Computed values

C2H6Br5SeTa (Cmc21) by PET-OMat-S+D3(BJ) (machine-learned potential) (remark: without LO-TO splitting) => top optical phonon 3108 cm-1
XeF2 (I4/mmm) by r2SCAN+D3(BJ) (remark: without LO-TO splitting) => top optical phonon 489 cm-1